DFT results

With PBEsol, we obtain for Al3P2As in No. 156 (uniaxially strained by -0.75% along [0001]) a lowest Γ-point phonon frequency excluding acoustic modes (imaginary reported as negative) of 73.54 cm-1.

With PET-OMat-S+D3(BJ) (machine-learned potential), we obtain for MoSTe in No. 160 a lowest Γ-point phonon frequency excluding acoustic modes (imaginary reported as negative) of 162.2 cm-1.

With PBEsol, we obtain for HgCd2Te3 in No. 156 a lowest Γ-point phonon frequency excluding acoustic modes (imaginary reported as negative) of 19.76 cm-1.

Calculations on ordered Rb0.5K0.5Au in No. 225 with optB88-vdW yield a lowest Γ-point phonon frequency excluding acoustic modes (imaginary reported as negative) of 41.12 cm-1.